Simulation summary

compound; space group; system; functional; remark; K_0 [GPa]
SrIn2CdCl6; R3; -; GGA-PBEsol; -; 24
V4C2SnPb; P-6m2; -; GGA-PBEsol; -; 149
Ba2BiPO6; Fm-3m; -; r²SCAN; -; 152
Na6Si2O7; P2/c; -; SevenNet-0 (machine-learned potential); -; 49
Hf5CoZn4; P4/mmm; -; r²SCAN; -; 133
CoPtCu5; R3m; -; MACE-MPA-0 (machine-learned potential); -; 154
BaInO3; Pm-3m; -; DFT-LDA; -; 127
NbAu; Pnma; -; r²SCAN; -; 190
CdHg4Te5; I-4; -; Stillinger-Weber (force field); -; 42
Cs2NiF4; I4/mmm; -; GGA-PBEsol; -; 35
Ni4IrCu2; C2/m; -; PET-OMat-S (machine-learned potential); -; 194
HfWTi3C5; R3m; -; PET-MAD-S 1.6 (machine-learned potential); -; 237
RhCu11; C2/m; -; r²SCAN; -; 171
CaCrF6; R-3; -; HSE; doubtful: it relaxed to a cell whose proportions differ from the given one's by over 8%; 7
RaAs2O6; P-31m; -; GGA-PBEsol; -; 113
InGa3As3Sb; P3m1; -; BEEF-vdW; -; 49
TiIn3C3; P63/mmc; on the lattice of ScIn3C3; PET-OMat-S (machine-learned potential); -; 88
SnPb2S3; P-3m1; -; MACE-MPA-0 (machine-learned potential); -; 51
PbGe11; C222; -; SevenNet-0 (machine-learned potential); -; 42
Zr3PtNiCuAl3; P-6; -; r²SCAN; -; 148
Li2HgGeS2Se2; Fmm2; fixed Li2HgSiS2Se2 cell; GGA-PBEsol; -; 44
NaIn4I5; R-3m; -; PET-OMat-S (machine-learned potential); -; 14
NaScO2; P6_3/mmc; -; GGA-PBEsol; -; 110
Ca2CrN3; P-1; -; GGA-PBEsol; -; 109
Cd2Ga2Sn3; P-1; -; GGA-PBEsol; -; 52
Zr5Ni3; P4/mmm; -; SevenNet-0 (machine-learned potential); -; 114
TaRh; P4/nmm; -; vdW-DF3-opt1; -; 232
Mn3Fe4; I4/mmm; -; MEAM (force field); -; 151
SrY2F8; P4/mmm; -; SevenNet-l3i5 (machine-learned potential); -; 69
Ni3Ag2PtCu9; Cm; -; PET-OMat-S (machine-learned potential); -; 148
Ni4Ge; P-1; -; PET-OMat-S (machine-learned potential); -; 186
Mn4IrRhSi2; P-4m2; -; PET-OMat-S (machine-learned potential); -; 256